compound  symmetry  system  theory  remark  result
CaBiO2Cl  P21/m  -  r²SCAN+rVV10  -  net magnetization 0.00 μ_B/atom
As₉Ca₁₁Cd₁₀LaSe₉  Cm, no. 8  -  r²SCAN+rVV10  -  ρ_calc 5.04 g cm⁻³; formation energy with respect to competing phases 29 meV/atom; cohesive energy per atom 3.69 eV atom⁻¹
HfLi₂MgO₄  I4̄m2, no. 119  -  r2SCAN  -  formation energy from the elements -2.98 eV atom⁻¹
KCr2O4  P21/m  -  r²SCAN+U  the magnetic order is undecided  highest magnetic moment on any atom 2.15 μ_B; magnetization 0.63 T; magnitude of the spin polarization at the Fermi level 100 %; energy of the lowest non-ferromagnetic order relative to the ferromagnetic state 0.2 meV per magnetic atom
YSc7C6  R3  -  r²SCAN+rVV10  -  bulk modulus 114 GPa
CaO₆TeTi  P2₁, no. 4  -  r2SCAN  -  bulk modulus 130 GPa
RuSO4  Cmcm  -  r2SCAN  -  formation energy from the elements -1.01 eV atom⁻¹
Li24CuZn7P4  P3m1  (10-10) surface  r2SCAN  perhaps lowered by a distortion  E_surf 0.74 J/m2
Ca7PbO8  Fm-3m  -  HSE06  -  calculated E_g^SOC 3.70 eV
Au₃CuPa₂  Fmmm, no. 69  -  r2SCAN  the magnetic order is undecided  net magnetization 0.00 μ_B/atom
CdP₂Si  Pca2₁, no. 29  -  NEVPT2  -  Co²⁺ ⁴A_2 → ⁴T_1(F) transition energy 0.91 eV; E(⁴T_1(P)) of Co²⁺ 2.37 eV
Ti6O7N3  Cm  -  r2SCAN  -  shear modulus μ 90 GPa; E 236 GPa
Au₄Be₃Ir₂  I4/mmm, no. 139  -  r2SCAN  -  ρ_calc 16.42 g cm⁻³; formation energy with respect to competing phases 4 meV/atom; cohesive energy per atom 4.71 eV atom⁻¹; total density of states (TDOS) at E_F 0.23 per eV per atom
Mo₅N₉Ta  Cm, no. 8  -  r2SCAN  -  mean atomic volume 11.1 Å3/atom
O₁₆P₄Sn₃Sr  P2₁, no. 4  -  PBEsol  -  formation energy from the elements -2.22 eV atom⁻¹
Ag₅Hf₁₂Os₄Re₅  P4/m, no. 83  -  r2SCAN  -  ρ_calc 15.68 g cm⁻³; formation energy with respect to competing phases 11 meV/atom; cohesive energy per atom 6.60 eV atom⁻¹; total density of states (TDOS) at E_F 0.41 per eV per atom